crystal, system, theory, remark, O K-edge absorption onset shift relative to the same atom without the defect [eV], O K-edge NEXAFS centroid shift referenced to the same atom without the defect [eV]
amorphous oxide of In and Ga in the atomic ratio 1:2, "O atom (of a hydroxyl; neighbours Ga at 1.87 Å (which has 4 O), Ga at 1.96 Å (6 O); H at 0.976 Å; 0.98 Å from the defect) at interstitial H (charge +1; as a hydroxyl; nearest metals Ga at 2.4 Å, Ga at 2.5 Å, In at 3.0 Å, Ga at 3.2 Å and Ga at 3.3 Å)", r2SCAN with half a core hole, such values missed their lab check; a learned potential made the glass; includes a lasting rearrangement of the glass, 2.92, 1.49